First-principles data

amorphous gallium zinc oxide with an atomic Ga:Zn ratio of 1:5, Zn atom (bonded to 4 O; 3.23 Å from the defect) at an O vacancy holding one H (charge -1; as H on metal; the missing O was bonded to 1 Ga and 3 Zn; nearest metals Zn at 1.6 Å, Zn at 2.2 Å, Zn at 2.2 Å, Ga at 2.3 Å and Zn at 3.3 Å); r2SCAN (remark: such values missed their lab check; a learned potential made the glass; it may ionize in a larger cell; metals trap two of the electrons, and in HSE06 such forms are almost never as stable as charge +1); quadrupole coupling C_Q of ⁶⁷Zn: 17.4 MHz; field-gradient asymmetry η: 0.49
amorphous indium zinc oxide with an atomic In:Zn ratio of 1:2, Zn atom (bonded to 4 O at 1.91 to 2.10 Å), quenched structure 4, no defects; LAK on r2SCAN geometries (remark: such values missed their lab check; a learned potential made the glass); quadrupole coupling C_Q of ⁶⁷Zn: 21.8 MHz
amorphous indium zinc oxide with an atomic In:Zn ratio of 1:5, Zn atom (neighbours O at 1.91, 1.94 and 1.96 Å; H at 1.67 Å; nearest metal Zn at 2.76 Å; 1.67 Å from the defect) at interstitial H (charge -1; as H on metal; nearest metals Zn at 1.7 Å, Zn at 1.7 Å, Zn at 1.9 Å, Zn at 3.1 Å and Zn at 3.2 Å); r2SCAN (remark: such values missed their lab check; a learned potential made the glass; usually not the lowest form at this charge; the sign means little, as η is near 1); quadrupole coupling C_Q of ⁶⁷Zn: 12.4 MHz; field-gradient asymmetry η: 0.92